First-principles data

amorphous Al2O3 between W(110) electrodes with 6.2 more O per nm², Al atom (bonded to 3 O at 1.76 to 1.79 Å and 1 W at 2.81 Å; 3.3 Å from the defect's centre; 2.6 Å into the amorphous Al2O3 from the electrode's outer plane) at Cl on O's site (1.8 Å into the amorphous Al2O3 from the electrode's outer plane) in a stack
functional: LAK ΔSCF on r²SCAN geometries
remark: atoms' shifts narrowly missed their lab check; one small model of the interface; the stack has a lower, rebuilt form; includes a wider rearrangement of the stack; atoms move off their sites; the shift's zero is unsure by a few tenths of an eV; the frozen core made Al's shifts 12% off in test molecules
core-level Al 2p binding-energy shift (relative to the mean line 3 to 5.5 Å from the metal in the amorphous Al2O3 without the defect): -2.06 eV

a-Al₂O₃-coated a-SiO₂, Al atom (bonded to 4 O at 1.71 to 1.86 Å; 2.3 Å from the defect's centre; 2.8 Å into the amorphous Al2O3 from the interface) at interstitial H (charge +1; 4.0 Å into the amorphous Al2O3 from the interface) in a stack
functional: HSE06 ΔSCF
remark: atoms' shifts narrowly missed their lab check; one small model of the interface; the frozen core made Al's shifts 12% off in test molecules
core-level Al 2p binding-energy shift (relative to the same atom without the defect): 1.48 eV

amorphous ZrO2 on amorphous Al2O3, Al atom (bonded to 5 O at 1.79 to 2.04 Å; 1.7 Å from the defect's centre; 2.0 Å into the amorphous Al2O3 from the interface) at an O vacancy (charge +2; 0.3 Å into the amorphous Al2O3 from the interface) in a stack
functional: HSE06 ΔSCF
remark: atoms' shifts narrowly missed their lab check; one small model of the interface; includes a wider rearrangement of the stack; atoms move off their sites; the defect has rebonded away from its first site; the frozen core made Al's shifts 12% off in test molecules; not converged with the cell's size
core-level Al 2p binding-energy shift (relative to the mean line inside the amorphous Al2O3 without the defect): 0.50 eV

m-zirconium dioxide, Al-F pair (Al_Zr–F_O), charge 0, on the O site with 3 Zr at 2.05 to 2.16 Å, atom: Al with 5 O at 1.84 to 2.00 Å and 1 F at 2.36 Å, part of the defect
functional: HSE06 ΔSCF on r²SCAN geometries
remark: such values missed their lab check, which had only other elements
core-level Al 2p binding-energy shift (relative to Al on Zr's site at charge -1): 0.29 eV

α-aluminum oxide (R3̄c, rhombohedral), N-N pair (N_O–N_O), charge 0, atom: Al with 4 O at 1.80 to 2.19 Å and 2 N at 1.82 to 1.95 Å, 1.8 Å from the defect
functional: HSE06 ΔSCF on r²SCAN geometries
remark: such values missed their lab check, which had only other elements
core-level Al 2p binding-energy shift (relative to the perfect crystal): -0.85 eV

aluminum nitride, substitutional Ru impurity at the Al site (Ru_Al), charge +1, atom: Al with 4 N at 1.88 to 1.96 Å, 4.8 Å from the defect
functional: r²SCAN ΔSCF
remark: such values missed their lab check, which had only other elements
core-level Al 2p binding-energy shift (relative to the perfect crystal): 0.55 eV
initial-state part of the Al 2p shift (relative to the perfect crystal): 0.59 eV
final-state (screening) part of the Al 2p shift (relative to the perfect crystal): -0.04 eV

non-crystalline HfO₂ confined between the (001) faces of two Ti₃AlC electrodes, Al atom (bonded to 1 O at 1.83 Å and 6 Ti at 2.71 to 3.16 Å; in the electrode's outer plane) in a stack
functional: LAK ΔSCF on r²SCAN geometries
remark: atoms' shifts narrowly missed their lab check; one small model of the interface; the stack's own moments are left out; the frozen core made Al's shifts 12% off in test molecules
core-level Al 2p binding-energy shift (relative to the mean line inside the electrode): 0.49 eV

cubic carbon (Fd3̄m, cubic), Al-vacancy pair (Al_C–V_C), charge -3, atom: Al with 6 C at 2.00 Å, part of the defect
functional: r²SCAN ΔSCF
remark: such values missed their lab check, which had only other elements
core-level Al 2p binding-energy shift (relative to Al on C's site at charge -1): -1.40 eV
initial-state part of the Al 2p shift (relative to Al on C's site at charge -1): -1.33 eV
final-state (screening) part of the Al 2p shift (relative to Al on C's site at charge -1): -0.07 eV

silicon, Al-C pair (Al_Si–Cᵢ), charge -1, atom: Al with 5 Si at 2.43 to 3.09 Å, part of the defect
functional: HSE06 ΔSCF on r²SCAN geometries
remark: such values missed their lab check, which had only other elements; one k-point can split like atoms by about 0.3 eV
core-level Al 2p binding-energy shift (relative to Al on Si's site at charge -1): 0.80 eV

Al2O3 on Al0.25Ga0.75N(0001), Al atom (bonded to 4 O at 1.74 to 1.79 Å; 2.2 Å from the defect's centre; 4.8 Å into the amorphous Al2O3 from the interface at the Ga face (0001) of Al0.25Ga0.75N) at an O vacancy (charge +2; 3.9 Å into the amorphous Al2O3 from the interface at the N face (000-1) of Al0.25Ga0.75N) in a stack
functional: PBEsol ΔSCF on HSE06 geometries
remark: atoms' shifts narrowly missed their lab check; one small model of the interface; the glass has partly ordered; includes a wider rearrangement of the stack; atoms move off their sites; the frozen core made Al's shifts 12% off in test molecules; includes this model's interface dipole
core-level Al 2p binding-energy shift (relative to the mean line inside the Al0.25Ga0.75N without the defect): 1.62 eV
initial-state part of the Al 2p shift (relative to the mean line inside the Al0.25Ga0.75N without the defect): 0.92 eV
final-state (screening) part of the Al 2p shift (relative to the mean line inside the Al0.25Ga0.75N without the defect): 0.70 eV

aluminum arsenide, substitutional Si impurity at the Al site (Si_Al), charge +1, atom: Al with 4 As at 2.45 to 2.50 Å, 4.0 Å from the defect
functional: r²SCAN ΔSCF
remark: such values missed their lab check, which had only other elements
core-level Al 2p binding-energy shift (relative to the perfect crystal): 0.35 eV
initial-state part of the Al 2p shift (relative to the perfect crystal): 0.36 eV
final-state (screening) part of the Al 2p shift (relative to the perfect crystal): -0.01 eV

HfZrO4 (Pc), Al on Hf's site next to Al on Hf's site, polar orthorhombic phase, Hf and Zr in alternate (001) planes, charge -2, atom: Al with 6 O at 1.85 to 2.22 Å, part of the defect
functional: HSE06 ΔSCF on r²SCAN geometries
remark: such values missed their lab check, which had only other elements
core-level Al 2p binding-energy shift (relative to Al on Hf's site at charge -1): -0.58 eV